Be2B2PN5 (C2) | r2SCAN meta-GGA | incompressibility 287 GPa
Ce2AsO2 (P63/mmc) | r2SCAN meta-GGA | density 6.72 g/cc | formation energy with respect to competing phases 35 meV/atom | cohesive energy 6.24 eV atom⁻¹ | DOS at the Fermi level 1.08 per eV per atom
Ta3O6N (Cc), (110) facet | r2SCAN+rVV10 | E_surf 1.4 J/m2
ErCl2 (erbium(II) chloride) (R3m) | HSE06 hybrid DFT (remark: 4f levels left out) | calculated Eg^dir 1.39 eV
Ba2La5As4S3 (I4/mmm) | r2SCAN meta-GGA | enthalpy of formation -2.1 eV atom⁻¹
Ir3PtP2 (I41md), (112) surface | DFT (PBEsol) | E_surf 2.0 J/m2
Ti-Al compound TiAl7 (Fm-3m), (110) facet | r2SCAN meta-GGA | work function 4.0 eV
Cu5LiNa4O6F2 (P21/m) | r2SCAN meta-GGA | average volume per atom 11 Å^3/atom
YCu4Be (P-6m2) | r2SCAN meta-GGA | shear elastic modulus 44.8 GPa | Young's modulus 119 GPa
BaZr4N6 (P2/c) | revTPSS | total magnetic moment per atom 0.0 Bohr magnetons per atom
cesium indium telluride CsIn2Te4 (C2/m) | HSE06 hybrid DFT | calculated Eg 1.6 eV
lead mercury ruthenium oxide Pb3HgRu4O14 (R-3m), neutral missing oxygen atom (v_{O}), under oxygen-rich conditions | r2SCAN meta-GGA | defect formation energy 0.5 eV
Sc7O3N4 (R3m), (01-15) facet | r2SCAN meta-GGA | E_surf 1.5 J/m2
GdLuSiO5 (P21/c) | HSE06 hybrid DFT | calculated Eg 6.4 eV
AlBO3 (aluminium orthoborate) (Pnma) | r2SCAN meta-GGA | enthalpy of formation -2.9 eV atom⁻¹
ScNiBa3SiO4 (P4/nmm) | r2SCAN+rVV10 | incompressibility 88 GPa
Be2SiCN4 (Pc), fluorine interstitial defect (F_{i}) | r2SCAN, against HSE06's band edges | donor transition level below the conduction band minimum 3.56 eV | energy of the defect's acceptor level (E_VBM = 0) 2.94 eV | trap depth of the deepest defect level, relative to the nearest band edge 2.92 eV
In4HfCs4SiP8 (I222) | r2SCAN+rVV10 | average volume per atom 29 Å^3/atom
TiLuGd2O5N (Cmc21) | r2SCAN+U ΔSCF, scaled to measurement | estimated energy of the first Ce³⁺ 4f–5d absorption band 2.35 eV
rubidium bismuth selenide RbBiSe2 (R-3m) | r2SCAN+rVV10 | average volume per atom 32 Å^3/atom
niobium vanadium oxide NbVO5 (P4/n), copper interstitial defect (Cu_{i}) | SCAN | total magnetic moment of the cell with one extra Cu atom relative to the pristine cell 1 Bohr magnetons
NaRb2AsCl6 (Fm-3m) | r2SCAN+rVV10 | shear elastic modulus 15 GPa | Young's modulus 37 GPa
hafnium tungsten boride HfW2B4 (Immm), (112) facet | r2SCAN meta-GGA | work function 4.5 eV
BaZn2As2O8 (R-3) | DFT (PBEsol) | shear elastic modulus 36 GPa | Young's modulus 92 GPa